When the reaction SiMe3Cl → SiMe3* + Cl* (SiMe3Cl = chlorotrimethylsilane) on clean TiN(100) (A = 1.16 nm² per cell) is calculated with rev-vdW-DF2//r²SCAN+rVV10 (remark: r2SCAN+rVV10 missed its lab check on barriers; its electronic state is in doubt), the energy barrier with respect to the adsorbed state is 0.90 eV and the energy of the transition state with respect to the separated reactants is 0.33 eV.